r2SCAN+rVV10 gives one monolayer of SnGeTe₂ in the SnS structure type, oriented with Ge,Te above and Sn,Te below (relaxed from a polar start) (remark: not checked against measurements) an armchair lattice parameter aac of 4.620 angstrom, a zigzag lattice parameter azz of 4.321 angstrom, a vertical distance between the topmost and bottommost atoms of 2.94 angstrom, an in-plane polar displacement of the cations along the armchair (AC) direction of 0.349 angstrom, an in-plane polarization P_2D of 335 pC/m and an electrostatic potential step ΔV (upper minus lower vacuum) of -0.316 V.
PBEsol gives an SnS-type monolayer of Si2SSe (Si and S above, Si and Se below) (relaxed from a polar start) (remark: not checked against measurements; another form is lower than the polar one) an armchair lattice parameter aac of 4.323 angstrom, a zigzag lattice parameter azz of 3.528 angstrom, a vertical distance between the topmost and bottommost atoms of 2.38 angstrom, an in-plane polar displacement of the cations along the armchair (AC) direction of 0.522 angstrom and an electrostatic potential step ΔV (upper minus lower vacuum) of -0.068 V.